Computed values

Within r²SCAN+rVV10, FeTaTe3 in P21/m, monoclinic is found to have an exfoliation energy normalised by in-plane area of 20.5 meV/Å², an E_exfoliation of 79 meV per atom, a single-layer ionization energy (IE) of 4.70 eV and a single-layer electron affinity of 4.64 eV.
Within r²SCAN+rVV10, ordered ZrI1.5Br0.5 in Pmn21, orthorhombic is found to have an exfoliation energy normalised by in-plane area of 15.2 meV/Å², an E_exfoliation of 63 meV per atom and a vacuum potential jump across the isolated layer of 0.14 eV.
Within r²SCAN+rVV10, MgPuBr4 in P2/m, monoclinic is found to have an exfoliation energy normalised by in-plane area of 12.3 meV/Å², an E_exfoliation of 58 meV per atom, an exfoliation energy from a more stable stacking of 12.6 meV/Å² and a single-layer ionization energy (IE) of 3.88 eV.
PtSe2 in Pbca, orthorhombic was studied in r²SCAN+rVV10, where its exfoliation energy normalised by in-plane area equals 23.8 meV/Å², its E_exfoliation equals 132 meV per atom and its single-layer ionization energy (IE) equals 5.69 eV.
Within r²SCAN+rVV10, Ta2NiS4 in P-3m1, trigonal is found to have an exfoliation energy normalised by in-plane area of 25.1 meV/Å², an E_exfoliation of 35 meV per atom, a monolayer density of states at the Fermi level of 0.18 per eV per atom, a monolayer work function of 5.75 eV and a layer thickness d (between outermost atomic centres) of 9.02 Å.
PbI2 in R-3m, rhombohedral was studied in r²SCAN+rVV10, where its exfoliation energy normalised by in-plane area equals 11.3 meV/Å², its E_exfoliation equals 68 meV per atom and its exfoliation energy from a more stable stacking equals 11.4 meV/Å².
Within r²SCAN+rVV10, TiTeSe in P2/m, monoclinic is found to have an exfoliation energy normalised by in-plane area of 21.4 meV/Å², an E_exfoliation of 82 meV per atom, a monolayer density of states at the Fermi level of 0.30 per eV per atom, a single-layer band overlap of 0.55 eV and a monolayer work function of 5.12 eV.
UI2F in R3m, rhombohedral was studied in r²SCAN+rVV10, where its exfoliation energy normalised by in-plane area equals 14.3 meV/Å², its E_exfoliation equals 56 meV per atom and its single-layer ionization energy (IE) equals 4.55 eV.
C16H12N2O5Pb in C2/c, monoclinic was studied in r²SCAN+rVV10, where its exfoliation energy normalised by in-plane area equals 31.1 meV/Å², its E_exfoliation equals 34 meV per atom and its single-layer ionization energy (IE) equals 3.80 eV.
Li2B2O4(OH)4 in P21/c, monoclinic was studied in r²SCAN+rVV10, where its exfoliation energy normalised by in-plane area equals 38.2 meV/Å², its E_exfoliation equals 46 meV per atom, its single-layer ionization energy (IE) equals 6.38 eV, its single-layer electron affinity equals 1.83 eV and its layer thickness d (between outermost atomic centres) equals 5.41 Å.
Within r²SCAN+rVV10, PdV2Se2S4 in C2/m, monoclinic is found to have an exfoliation energy normalised by in-plane area of 25.2 meV/Å², an E_exfoliation of 79 meV per atom, a monolayer density of states at the Fermi level of 0.21 per eV per atom, a single-layer band overlap of 0.55 eV and a monolayer work function of 5.49 eV.
Within r²SCAN+rVV10, Co2Te2BrCl in Pmm2, orthorhombic is found to have an exfoliation energy normalised by in-plane area of 20.1 meV/Å², an E_exfoliation of 61 meV per atom and a vacuum potential jump across the isolated layer of 0.38 eV.
CdPuO2(TeO3)2 in C2/m, monoclinic was studied in r²SCAN+rVV10, where its exfoliation energy normalised by in-plane area equals 36.3 meV/Å², its E_exfoliation equals 91 meV per atom and its single-layer ionization energy (IE) equals 5.70 eV.
Within r²SCAN+rVV10, BaTi8S16 in P-3m1, trigonal is found to have an exfoliation energy normalised by in-plane area of 23.5 meV/Å², an E_exfoliation of 38 meV per atom, a monolayer density of states at the Fermi level of 0.45 per eV per atom, a monolayer work function of 5.59 eV and a layer thickness d (between outermost atomic centres) of 10.52 Å.
Within r²SCAN+rVV10, Sb3Se4 in R-3m is found to have an exfoliation energy normalised by in-plane area of 19.9 meV/Å², an E_exfoliation of 43 meV per atom, a monolayer density of states at the Fermi level of 0.45 per eV per atom, a monolayer work function of 4.62 eV and a layer thickness d (between outermost atomic centres) of 9.77 Å.
PbC12N4H10Cl2 in P-1 was studied in r²SCAN+rVV10, where its exfoliation energy normalised by in-plane area equals 13.9 meV/Å², its E_exfoliation equals 31 meV per atom and its single-layer ionization energy (IE) equals 5.33 eV.